{"compound": "gas-phase reaction AsH2(NiPr2) → AsH2(NHiPr) + propene", "method": "ωB97M(2)//PBE0-D3(BJ)", "remark": "not checked against measurements", "one-step activation enthalpy at 298 K [kJ/mol]": 267.4}
{"compound": "gas-phase reaction PH2(tBu) → PH3 + Me2C=CH2", "method": "ωB97M-V//PBE0-D3(BJ)", "remark": "not checked against measurements", "one-step activation enthalpy at 298 K [kJ/mol]": 289.4, "one-step free-energy barrier, ΔG‡, at T = 298 K and p = 1 bar [kJ/mol]": 285, "one-step free-energy barrier, ΔG‡, at T = 500 K and p = 1 bar [kJ/mol]": 282, "one-step free-energy barrier, ΔG‡, at T = 700 K and p = 1 bar [kJ/mol]": 280}
{"compound": "gas-phase reaction Al(iBu)Cl2 → AlHCl2 + Me2C=CH2", "method": "ωB97M(2)//PBE0-D3(BJ)", "remark": "the same calculation in ωB97M-V missed its lab check", "one-step activation enthalpy at 298 K [kJ/mol]": 122.8}
{"compound": "gas-phase oxidative addition Pt(CH3)2(cod) + CH4 → PtH(CH3)3(cod)", "system": "cod: 1,5-cyclooctadiene", "method": "PBE0-D3(BJ)//ωB97X-D3(BJ)", "remark": "the same calculation in ωB97M-V missed its lab check on activation energies", "activation enthalpy at 298 K relative to the separated reactants on the singlet surface [kJ/mol]": 199.8}
{"compound": "gas-phase reaction GeMe3(NEtMe) → GeHMe3 + MeN=CHMe", "method": "ωB97M-V//PBE0-D3(BJ)", "remark": "not checked against measurements", "one-step activation enthalpy at 298 K [kJ/mol]": 311.6, "one-step free-energy barrier, ΔG‡, at T = 298 K and p = 1 bar [kJ/mol]": 311, "one-step free-energy barrier, ΔG‡, at T = 500 K and p = 1 bar [kJ/mol]": 311, "one-step free-energy barrier, ΔG‡, at T = 700 K and p = 1 bar [kJ/mol]": 310}
{"compound": "gas-phase abstraction MoO2(acac)2 + H → MoO2(CH3C(O)CHC(CH2)O)(acac) + H2", "system": "acac: acetylacetonate", "method": "ωB97M-V//ωB97X-D3(BJ)", "remark": "this method missed its lab check on activation energies", "activation enthalpy at 298 K relative to the separated reactants on the doublet surface [kJ/mol]": 28.6}
{"compound": "gas-phase reaction MoO2Br2 + Si(OH)(OSiH3)3 → MoO2(OH)Br + SiBr(OSiH3)3", "system": "second reactant: a molecular model of a lone silanol; surface modeled: silica", "method": "ωB97M-V//ωB97X-D3(BJ)", "remark": "not checked against measurements", "activation enthalpy at 298 K relative to the separated reactants on the singlet surface [kJ/mol]": 71.2}
{"compound": "gas-phase protolysis MoH2Cp2 + HI → MoH2CpI + CpH", "method": "ωB97M-V//ωB97X-D3(BJ)", "remark": "this method missed its lab check on activation energies; the saddle lies below the separated products", "activation enthalpy at 298 K relative to the separated reactants on the singlet surface [kJ/mol]": 94.8}
{"compound": "WO2Cl2 + Si2H6 → WH(O)2Cl + SiH3SiH2Cl (gas-phase ligand exchange)", "method": "r²SCAN-D4//ωB97X-D3(BJ)", "remark": "not checked against measurements", "activation enthalpy at 298 K relative to the separated reactants on the singlet surface [kJ/mol]": 100.1}
{"compound": "gas-phase reaction InH3 + H2O → InH2(OH) + H2", "method": "PBE0-D3(BJ)", "remark": "not checked against measurements; the barrier from the reactants' complex may be much higher", "one-step activation enthalpy at 298 K relative to the separated reactants [kJ/mol]": 42.2, "activation entropy ΔS‡ at 298 K and 1 bar, elementary step, referenced to the isolated reactants [J/(mol K)]": -126}
{"compound": "homogeneous gas reaction NbF5 + SiH3 → NbF4 + SiH3F (abstraction route)", "method": "ωB97M-V//ωB97X-D3(BJ)", "remark": "this method missed its lab check on activation energies", "activation enthalpy at 298 K relative to the separated reactants on the doublet surface [kJ/mol]": -0.8}
{"compound": "the gas-phase reaction WCl5 + HF → WFCl4 + HCl", "method": "r²SCAN-D4//PBE0-D3(BJ)", "remark": "not checked against measurements; spin-orbit coupling is treated only roughly; the barrier from the reactants' complex may be much higher", "one-step activation enthalpy at 298 K relative to the separated reactants [kJ/mol]": -0.8}
{"compound": "gas-phase reaction SnH3(OtBu) → SnH2 + tBuOH", "method": "CCSD(T)//PBE0-D3(BJ)", "remark": "not checked against measurements", "one-step activation enthalpy at 298 K [kJ/mol]": 190.8}
{"compound": "the gas-phase reaction Si(CH3)3(OCH3) + Si(OH)2(OSiH3)2 → Si(CH3)3(OSi(OH)(OSiH3)2) + CH3OH", "system": "second reactant: a molecular model of a geminal silanol; surface modeled: silica", "method": "PW6B95-D3(BJ)//ωB97X-D3(BJ)", "remark": "not checked against measurements", "activation enthalpy at 298 K relative to the separated reactants on the singlet surface [kJ/mol]": 88.9}
{"compound": "gas-phase reaction SiMe3(OiPr) → SiHMe3 + Me2CO", "method": "ωB97M(2)//PBE0-D3(BJ)", "remark": "not checked against measurements", "one-step activation enthalpy at 298 K [kJ/mol]": 293.2}
{"compound": "the gas-phase reaction Ti(tBu)(OMe)3 → TiH(OMe)3 + Me2C=CH2", "method": "PBE0-D3(BJ)", "remark": "not checked against measurements", "one-step activation enthalpy at 298 K [kJ/mol]": 152.6, "activation entropy ΔS‡ at T = 298 K and p = 1 bar for a single step [J/(mol K)]": -10}